Computed values

When GeSn<sub>2</sub>Zn<sub>3</sub>O<sub>6</sub> [P4mm] (under an applied pressure of 2 GPa) is calculated with r2SCAN+rVV10, the calculated E<sub>g</sub> is 1.76 eV.
We ran PET-OMat-S (machine-learned potential) on Mg4LaAl3 [P4/mmm] and found that its minimum optical phonon frequency ω<sub>min</sub> at the Γ point (imaginary modes negative) is 82.58 cm^-1.
When a free-standing 2D crystal of CrAsS<sub>4</sub> (lattice parameters set to CrPS<sub>4</sub> values) is calculated with DFT-r2SCAN, the net magnetic moment μ is 0.50 μB/atom.
When a free-standing 2D crystal of BiSbTe<sub>3</sub> (uniaxial Δa/a<sub>0</sub> = +4%, with a the shortest lattice vector) is calculated with DFT-PBEsol, the CBM depth below vacuum is 4.66 eV.
When C<sub>14</sub>H<sub>12</sub>N<sub>2</sub>S<sub>4</sub> [P-1] (under an applied pressure of 2 GPa) is calculated with HSE06+D3(BJ), the calculated E<sub>g</sub> is 1.56 eV.
When YbNi<sub>2</sub>As<sub>2</sub> [I4/mmm] ((100) in-plane biaxial strain of +2%) is calculated with SevenNet-0 (machine-learned potential), the strain energy per atom is 5.710 meV per atom and the mean biaxial stress (tension positive) is 2.790 GPa.
We ran DFT-r2SCAN on V<sub>3</sub>RhPt<sub>4</sub> [Amm2] (under an applied pressure of 16 GPa) and found that its atomic volume is 13.4 Å³ per atom.
We ran DFT-HSE06 on GaAl<sub>4</sub>As<sub>2</sub>Sb<sub>3</sub> [I-4m2] ((001) in-plane biaxial strain of -1.5%) and found that its strain along the (001) plane normal is 1.381 %.
When Mn2Li5Ga [Pbam] (on the lattice of Mn2Ag5Ga) is calculated with DFT-HSE06, the calculated E<sub>g</sub> is 0.00 eV.
When Sc<sub>2</sub>OsNi [P4/mmm] is calculated with DFT (LDA), the atomic volume is 15.3 Å³ per atom.
We ran evGW0@r2SCAN on BiN<sub>2</sub>F<sub>5</sub> [Immm] ((100) in-plane biaxial strain of +1.5%) and found that its calculated direct gap E<sub>g</sub>,dir is 7.406 eV.
We ran DFT-r2SCAN on barium zincate [P3<sub>1</sub>21] ((10-10) in-plane biaxial strain of -2.4%) and found that its CBM effective mass is 0.39 m0.
We ran EAM (force field) on Ti<sub>3</sub>Mo<sub>2</sub>Al [P4/mmm] (under an applied pressure of 4 GPa) (remark: doubtful: it relaxed to a cell whose proportions differ from the given one's by over 8%) and found that its atomic volume is 16.4 Å³ per atom.
When Y<sub>4</sub>SiPTeSe [Imma] (ordered, space group C2/m, 100% unlike pairs) is calculated with DFT (LDA) (remark: doubtful: it includes the strain energy of another functional's geometry), the ΔE<sub>f</sub> is -1.43 eV atom⁻¹.
When germanium-III ((100) in-plane biaxial strain of +3%) is calculated with Tersoff (force field), the strain energy per atom is 7.850 meV per atom and the mean biaxial stress (tension positive) is 1.964 GPa.
When Ba2CoLiN [P4/mmm] is calculated with BEEF-vdW, the bulk modulus K is 44 GPa.
When neptunium tetrabromide [I4<sub>1</sub>/amd] ((100) in-plane biaxial strain of +2.25%) is calculated with DFT-PBEsol, the atomic volume is 30.9 Å³ per atom.
We ran DFT-PBEsol on Ca<sub>2</sub>HfTiO<sub>6</sub> [P4/mbm] and found that its ΔE vs. I4/m order is 4.827 meV per atom.
When Hf<sub>3</sub>Zr<sub>3</sub>PdSb<sub>2</sub> [P-62m] is calculated with DFT-r2SCAN, the atomic volume is 21.5 Å³ per atom.
We ran DFT-HSE06 on BaSrRhH<sub>5</sub> [Imm2] (under uniaxial strain of +2.4% in the [100] direction, other dimensions fixed) and found that its average distance from each atom to its closest neighbor is 1.968 angstrom, its shortest bond length from Rh to its first coordination sphere is 1.679 angstrom and its maximum first-shell bond length around rhodium is 1.801 angstrom.
When MgSnSi2O7 [C2] (on the lattice of MgTiSi2O7) is calculated with sX-LDA, the energy at which optical absorption first reaches 10 per micrometre is 6.991 eV, the R(589 nm) is 6.332 %, the optical constant n at 589 nm is 1.673, the optical extinction coefficient at a wavelength of 589 nm is 0.000, the optical constant n at 193 nm is 1.920 and the optical extinction coefficient at a wavelength of 193 nm is 0.048.
We ran BLYP on Ti4CoNiAl5 [Pm] (-1% biaxial strain in the (010) plane) and found that its DOS within ~0.4 eV of E<sub>F</sub> is 0.626 states/eV per atom.
When Ir<sub>3</sub>Rh<sub>3</sub>Pt<sub>2</sub>Al<sub>8</sub> [Fmm2] (ordered, space group Fmm2, 71% unlike pairs) is calculated with DFT-PBEsol, the DOS within ~0.4 eV of E<sub>F</sub> is 0.268 states/eV per atom and the energy relative to the Fmm2 ordering with 57% unlike pairs is -4.628 meV per atom.
When C<sub>16</sub>H<sub>11</sub>BrO [P2<sub>1</sub>/c] (under an applied pressure of 1.5 GPa) is calculated with HSE06+D3, the calculated E<sub>g</sub> is 2.59 eV.
Experimentally, Cu2CdSiS4 (orthorhombic, Pmn21) at ambient pressure has a band gap of 2.45 eV. We ran GLLB-SC on wurtzite-stannite Cu<sub>2</sub>CdSiS<sub>4</sub> (under an applied pressure of 7.5 GPa) and found that its calculated direct gap E<sub>g</sub>,dir is 2.973 eV.
When HfScLiCuSn<sub>4</sub> [Pmm2] is calculated with DFT-r2SCAN, the atomic volume is 20.4 Å³ per atom.
We ran PBEsol+DMFT on MoMn<sub>3</sub>Se<sub>4</sub> [P-43m] (lattice parameters set to MoMn<sub>3</sub>Te<sub>4</sub> values) and found that its calculated E<sub>g</sub> is 0.00 eV.
We ran MACE-MPA-0+D3(BJ) (machine-learned potential) on InGa<sub>3</sub>Al<sub>4</sub>N<sub>2</sub>P<sub>6</sub> [Cm] (shear strain of +3.6% between the [100] and [010] directions) and found that its strain energy per atom is 2.281 meV per atom and its shearing stress (τ) is 1.095 GPa.
When CuS<sub>2</sub>C<sub>2</sub>O<sub>6</sub>Cl<sub>6</sub> [P-1] is calculated with mBEEF (remark: doubtful: it includes the strain energy of another functional's geometry), the ΔE<sub>f</sub> is -0.72 eV atom⁻¹.
We ran DFT-r2SCAN on O3-lithium chromium oxide (spins antiparallel between neighbouring (0001) planes) (remark: doubtful: it includes the strain energy of another functional's geometry) and found that its ΔE vs. ferromagnetic start is -0.07 meV per Cr atom.
When C<sub>10</sub>H<sub>8</sub>N<sub>2</sub>S [P-1] (under an applied pressure of 3 GPa) is calculated with r2SCAN+D3(BJ), the minimum optical phonon frequency ω<sub>min</sub> at the Γ point (imaginary modes negative) is 77.01 cm^-1.
When Sn<sub>2</sub>Ge<sub>5</sub>Se<sub>3</sub>Te<sub>4</sub> [Cm] is calculated with SevenNet-l3i5 (machine-learned potential), the minimum optical phonon frequency ω<sub>min</sub> at the Γ point (imaginary modes negative) is 16.84 cm^-1.